Calculated properties

Crystal, Symmetry, System, Theory, Remark, Result
gaseous Cu(OH)(iPr-amd), -, "name: (N,N'-diisopropylacetamidinato)(hydroxo)copper", G0W0@ωB97X-D3(BJ)//ωB97X-D3(BJ), not checked against measurements, "binding energy of occupied level 13, counted from the highest, with levels of like energy grouped 11.9 eV; binding energy of occupied level 14, counted from the highest, with levels of like energy grouped 12.0 eV; binding energy of occupied level 15, counted from the highest, with levels of like energy grouped 12.2 eV; binding energy of occupied level 16, counted from the highest, with levels of like energy grouped 12.2 eV; binding energy of occupied level 17, counted from the highest, with levels of like energy grouped 12.3 eV; binding energy of occupied level 18, counted from the highest, with levels of like energy grouped 12.3 eV"
amorphous InGaZnO_x (In/Ga/Zn molar ratio 1/3/6), -, "O atom (bonded to 1 Ga and 2 Zn; 3.24 Å from the defect) at an O vacancy (charge +2; the missing O was bonded to 4 Zn; nearest metals Zn at 2.4 Å, Zn at 2.8 Å, Zn at 3.0 Å, Zn at 3.1 Å and Ga at 3.6 Å)", LAK on r2SCAN geometries, such values missed their lab check; a learned potential made the glass; includes a lasting rearrangement of the glass, oxygen-17 quadrupolar coupling C_Q 2.40 MHz
HfZrO4, Pc, "Sc-W pair (Sc_Hf–W_Hf), polar orthorhombic phase, Hf and Zr in alternate (001) planes, charge 0, spin 1/2, about C1 symmetry, nucleus: Sc with 7 O at 2.06 to 2.49 Å, part of the defect, 3.57 Å from the atom with the most spin", HSE, -, N↑ − N↓ in the atom's Voronoi cell 0.001 electrons; integrated d spin density inside the atomic PAW sphere 0.001 electrons
amorphous HfF4, -, "ligand transfer F* + B(CH3)3 → CH3* + BF(CH3)2, which hands CH3 to a top Hf atom (originally bonded to 6 F), 1.39 nm² cell", ωB97M-V//r2SCAN+rVV10, r2SCAN+rVV10 missed its lab check on barriers; a lower path may exist; one site of one small amorphous model, "activation energy Ea, referenced to the adsorbed state 0.58 eV; apparent activation barrier relative to the separated reactants 0.16 eV; activation energy of the reverse reaction, measured from the adsorbed products 0.15 eV; max_(i<j) (Ej − Ei) along the reaction path, including desorption 1.12 eV"
near-interface N_O in an a-Al2O3/a-InGaZn4O7 stack, -, "z = 1.0 Å into a-InGaZn4O7 (z = 0 at interface 1), bonding neighbors: 1 Al, 2 Ga, 1 Zn", r²SCAN, one site in one model; a metastable level in HSE06; the glass itself may hold the carrier; a nearby site is lower; a lower state of another sort isn't counted; includes a wider rearrangement of the stack; not converged with the cell's size; an unsure charge correction; the same calculation in HSE06 missed its lab check, +5/+4 CTL referenced to the VBM of amorphous InGaZn4O7 0.45 eV
the reaction SiH2I2* → SiHI2* + H* on Co/Si-terminated CoSi(100) precovered with 5.1 I per nm², -, 1.17 nm² cell, harmonic transition-state theory on r2SCAN+rVV10//rev-vdW-DF2, "the same calculation in rev-vdW-DF2 missed its lab check on clean surfaces' barriers; the layer rearranges into a higher form than its reference, and a lower one may exist; the search may have missed a lower arrangement of the layer; any barrier to entering the layer is left out; the slab's lower magnetic state isn't used", "log10 γ (reaction probability per gas-phase collision with the surface, no blocking by the layer, 300 °C) -3.4"
the aqueous cleavage of the Ge-Si bond of GeH(SiH3)(OH)-SiH3 (a cluster model of SiGe) by F⁻ with NH4⁺, -, "3 further explicit waters, etchant at 1 mol/L, its parts already together, direct path with no adduct", r2SCAN-D4/SMD//B3LYP-D4, this method missed its lab check, "Gibbs free energy of the reactant complex relative to the separated reactants at 25 °C 21.0 kJ/mol; ΔG(separated reactants → intermediate) at 25 °C, with the bond cleaved and a new substituent on the central atom 130.9 kJ/mol; Gibbs free energy change from the isolated reactants to the second transition state (hydrogen transfer) at 25 °C 121.6 kJ/mol; G(product complex) − G(separated reactants) at 25 °C 18.2 kJ/mol"
(SH + H)/Ge(100)-(2×1) with one pair on every dimer and all pairs oriented alike along the row, -, "band of the Hf-N stretch of N bonded to two C and Hf (mixed with the rock of CH3 bonded to N; symmetric N-C stretch of CH3 bonded to N; 2 modes per cell) at the reacting site after the step S-H* + Hf(NMe2)4 → S-Hf(NMe2)3* + HNMe2, lateral cell size 1.3 nm²", rev-vdW-DF2, the product may have lower forms, d_avg of the bonds involved in the stretching mode 2.017 Å
the reaction Al(N(CH3)2)* → Al* + N(CH3)2* on Al/Cu-terminated θ-CuAl2(101), -, -, harmonic transition-state theory on rev-vdW-DF2, this method missed its lab check on barriers, "log₁₀ of the forward rate constant kf (s⁻¹) at 200 °C 7.9; log₁₀ of the forward rate constant kf (s⁻¹) at 300 °C 8.8; log₁₀ of the forward rate constant kf (s⁻¹) at 400 °C 9.5; common logarithm of the rate constant of the back reaction in s⁻¹ per site, at 300 °C and unit coverages 8.5"
MgO, Fm-3m, "Al on Mg's site next to N on O's site, in its lowest form at each charge", r²SCAN, the pair may not be bound; one charge would lose its carrier to a band; not checked against measurements, (+2/+1) thermodynamic transition level above the valence band edge -0.08 eV; pressure coefficient of ε(+2/+1) − EV -19 meV/GPa; pressure coefficient of EC − ε(+2/+1) 81 meV/GPa
clean RuAl(110), -, "ordered monolayer of the thiol C4H10S (R-SH → RS* + ½ H2, R = butyl), coverage 5.32 molecules nm⁻², 2 per surface cell", optB88-vdW on rev-vdW-DF2 geometries, this kind of calculation missed its lab check; r2SCAN+rVV10's magnetism here may be an artefact; such changes were mostly too negative; noisy by about 0.05 eV, change in work function after coating (Δφ) -1.37 eV
Gd-doped Pbcn Hf0.75Zr0.25O2 (6.25 cat.% Gd) with compensating O vacancies on 1.56% of O sites, -, "zero pressure, one Hf23Zr7Gd2O63 SQS", r2SCAN+rVV10, not checked against measurements, energy relative to the polar orthorhombic Pca2_1 phase 109.7 meV per formula unit
SiHCl3 adsorbed on α-cristobalite SiO2(101) with 4.9 F per nm², -, "coverage 0.61 per nm², intact", r2SCAN+rVV10, -, "total Bader charge summed over the adsorbate atoms, net of nuclear charge 0.02 e; vacuum energy level shift on adsorption -0.21 eV"
adsorbed MoO3 on the (111) surface of molybdenum, -, simulation cell of 1.2 nm² in the surface plane, RPBE//rev-vdW-DF2, not checked against measurements, "mean energy of adsorption per adsorbed species at 0.8 nm⁻² (more negative = stronger binding, zero = unbound) -6.56 eV; mean energy of adsorption per adsorbed species at 1.7 nm⁻² (more negative = stronger binding, zero = unbound) -6.30 eV; mean energy of adsorption per adsorbed species at 2.5 nm⁻² (more negative = stronger binding, zero = unbound) -5.94 eV; mean energy of adsorption per adsorbed species at 3.3 nm⁻² (more negative = stronger binding, zero = unbound) -5.55 eV; mean energy of adsorption per adsorbed species at 4.2 nm⁻² (more negative = stronger binding, zero = unbound) -5.03 eV"
hydrogen interstitial (H_i) in the vicinity of the monolayer MoS2/a-Al2O3 interface, -, "interface 1, 0.4 Å deep in monolayer MoS2, binds 1 O when in charge state +1 and 1 S when in charge state -1", HSE06+D3(BJ), one site in one model; a metastable level; includes a wider rearrangement of the stack; this method missed its lab check, "Fermi level at the 0/-1 charge-state crossover, relative to the monolayer MoS2 VBM 1.87 eV; (0/-1) defect level below EC of 1L MoS2 0.25 eV; 0/-1 CTL referenced to the VBM of amorphous Al2O3 2.40 eV; (0/-1) charge transition level below the CBM of amorphous Al2O3 3.03 eV"
amorphous oxide of In and Ga in the atomic ratio 1:2, -, "O atom (neighbours Ga at 2.02 Å (which has 5 O), Ga at 2.04 Å (5 O), In at 2.17 Å (5 O), In at 2.24 Å (5 O); 2.66 Å from the defect) at an O vacancy holding one H (charge -1; as H on metal; the missing O was bonded to 3 In and 1 Ga; nearest metals Ga at 1.8 Å, In at 2.2 Å, In at 2.4 Å, In at 2.7 Å and Ga at 2.8 Å)", r²SCAN, "such values missed their lab check; a learned potential made the glass; metals trap two of the electrons, and in HSE06 such forms are almost never as stable as charge +1; includes a lasting rearrangement of the glass", oxygen-17 quadrupolar coupling C_Q -1.94 MHz; asymmetry parameter η of the electric field gradient tensor 0.79
substitutional Nb at the Al site in amorphous Al2O3 between two Ru(0001) electrodes, -, "2.1 Å from the outermost atomic plane of the electrode at interface 1, coordinated by 3 O and 2 Ru, 10.5×10¹³ cm⁻²", LAK, one site in one model; only its sign was checked against measurements, change in the barrier to electrons at the gate electrode (positive when the effective work function goes up) 0.02 eV
clean monoclinic ZrO2(001) surface, -, "surface O atom (bonded to 2 Zr, and to Mo of the adsorbate; 0.4 Å above the adsorbate-free surface's top heavy atom; one of 2 alike) beside reacted MoO2Cl2 (split into ClMoO2 (on O and Zr) and Cl (on Zr)), coverage = 0.93/nm2", PBEsol ΔSCF on r2SCAN+rVV10 geometries, "its lab check passed, but had no case like this; the surface is metastable, as it has a lower form; other products may be lower", binding energy Eb of the oxygen 1s level with respect to the vacuum level of the surface without adsorbates (calibrated to one measured line) 536.08 eV; O 1s core-level shift with respect to the substrate line 0.27 eV
a free-standing (001) film of 6 cation layers cut from polar orthorhombic (Pca21) HfO2, -, "polar axis c, 1×2 cell, with 2 × (OH⁻ added on the positive face and H⁺ added on the negative face), doped with 2 N for O and 1 O vacancy per 52 Å² cell, dopants in the outermost cation layer at the polarization's negative face", PBEsol on r2SCAN+rVV10 geometries, the same calculation in r2SCAN+rVV10 missed its lab check; the doped film is only metastable with the dopants in the middle; includes a rearrangement of a face with the dopants in the middle, energy of segregation from the center of the slab (negative if exothermic) -0.973 eV per N
O vacancy holding one H in amorphous Sn-Zn oxide (Sn:Zn = 1:2), -, "Fermi level at Ec, μ referenced to ½E[O2] and ½E[H2]", HSE06 (relaxed in HSE06), "a learned potential made the glass; not checked against measurements; some of its traps are shallow in r2SCAN, and may ionise in a larger cell", SD of E_form over sites (charge state -1) 0.54 eV
gaseous B(NHtBu)2, -, name: bis(tert-butylamido)boron, ωB97M-V//ωB97X-D3(BJ), not checked against measurements, EA_adiab 0.26 eV
tetragonal (P42/nmc) ZrO2 with Sc on 6.25% of the cation sites and H on 3.12% of the anion sites, -, "stress-free, one quasi-random Zr30Sc2O62H2 cell", r2SCAN+rVV10, this method missed its lab check, energy relative to the polar orthorhombic Pca2_1 phase 23.3 meV per formula unit
amorphous As2Se3, -, "one H2O molecule, at one cell's lowest site, centred 1.5 Å from the nearest atom of the undisturbed glass, closest contact H to Se 2.37 Å, at rest", r2SCAN+rVV10, a learned potential made the glass, harmonic vibrational frequency of the guest's 7th highest mode with the glass atoms frozen 200 cm⁻¹; harmonic vibrational frequency of the guest's 8th highest mode with the glass atoms frozen 140 cm⁻¹; harmonic vibrational frequency of the guest's 9th highest mode with the glass atoms frozen 60 cm⁻¹
clean α-Al2O3(0001) slab, -, "W atom (in Cl2OW; bonded to O and 2 Cl, and to 2 O of the surface) of reacted WOCl4 (split into Cl2OW (on Al and O) and 2 × Cl (on Al)), coverage = 0.73/nm2", HSE06 ΔSCF on r2SCAN+rVV10 geometries, "not checked against measurements; other products may be lower; less sure, as electrons probably drifted into a level that the hole pulls down; less sure for a transition metal in a compound", W 4f7/2 core-level binding energy shift ΔEB referenced to W coordinated by O and 4 Cl in the free WOCl4 molecule -2.06 eV
"octafluorocyclobutane adsorbed on Si(111), with one CH3 on each top Si atom", -, "adsorbed as the whole molecule, 0.87 per square nanometre", r2SCAN+rVV10, -, "total Bader charge summed over the adsorbate atoms, net of nuclear charge -0.03 e; vacuum energy level shift on adsorption -0.03 eV"
extra Au atom in organosilicate glass (SiCOH) with CH2 as a quarter of its bridges, -, "charge state q = +2, lowest-energy site per supercell, averaged over supercells", r²SCAN, the glass is a bond-switching model; charge or spin leaves the guest in some cells, "Bader effective charge of Au, positive for electron loss 0.42 e; total magnetic moment 1 μB"
amorphous HfO2 on monolayer WSe2, -, O atom (bonded to 3 Hf at 2.07 to 2.19 Å; 4.1 Å from the defect's centre; 3.0 Å into the amorphous HfO2 from the interface) at an O vacancy (charge +2; 1.5 Å into the amorphous HfO2 from the interface) in a stack, r2SCAN ΔSCF on HSE06+D3(BJ) geometries, atoms' shifts narrowly missed their lab check; one small model of the interface; includes a wider rearrangement of the stack, ΔEB(O 1s) relative to the same atom in the defect-free system 0.70 eV
amorphous InGaZnO_x (In/Ga/Zn molar ratio 2/3/1), -, "Ga atom (neighbours O at 1.87, 1.87, 1.97 and 2.01 Å; H at 1.69 Å; nearest metal Ga at 3.19 Å; 1.69 Å from the defect) at an O vacancy with one H 4.2 Å away (charge -1; as H on metal; the missing O was bonded to 2 In and 2 Ga; the metals nearest to the vacant site are In at 1.6 Å, Zn at 1.8 Å, Ga at 1.9 Å, Ga at 3.1 Å and Ga at 3.6 Å)", HSE06 on r2SCAN geometries, "such values missed their lab check; a learned potential made the glass; it may ionize in a larger cell; metals trap two of the electrons, and in HSE06 such forms are almost never as stable as charge +1", ⁷¹Ga quadrupole coupling C_Q (eQV_zz/h) -7.6 MHz; asymmetry parameter η of the electric field gradient tensor 0.42
additional gold atom in the amorphous SiO2 matrix, -, "charge state +3, EF at midgap, averaged over the lowest-energy site of each cell", r²SCAN, not checked against measurements; a learned potential made the glass; charge or spin leaves the guest in some cells; an electronic state is unsure, solution energy relative to bulk Au 11.27 eV; solution energy relative to a free gold atom 7.84 eV
zincite (ZnO), -, "N-vacancy pair (N_O–V_Zn), total spin moment of 1 μB in the 0 charge state and 2 μB in the -1 charge state, with a metastable structure in the 0 charge state", r²SCAN, one charge is never the lowest (negative U); may be a broken-symmetry spin state, "generalized coordinate change ΔQ, charge states 0/-1 0.72 amu^½ Å; peak atomic displacement for the 0/-1 charge-state pair 0.04 Å"
SnS2, P-3m1, "1T, tension along [10-10], other stresses relaxed", r2SCAN+rVV10, past the first instability in r2SCAN+rVV10, volume change at 15% tensile strain 6.2 %; volume change at 17.5% tensile strain 7.1 %; volume change at 18.8% tensile strain 7.6 %; volume change at 20% tensile strain 8.6 %
single Co adatom at a close-packed step of Nb(110), -, -, GGA-PBEsol, the same calculation in r2SCAN+rVV10 missed its lab check on barriers; functionals disagree on its spin, "Ed on the upper terrace (hop mechanism) 0.413 eV; migration barrier along the step bottom, by hopping 0.429 eV; downhill hopping barrier across the step, from the upper edge 1.258 eV; ES barrier for descent by hopping, E_saddle(step) − E_saddle(terrace) 0.864 eV; step-down diffusion barrier via atomic exchange, relative to the upper-edge site 0.308 eV; excess energy of the exchange-descent transition state over the terrace-diffusion transition state -0.085 eV"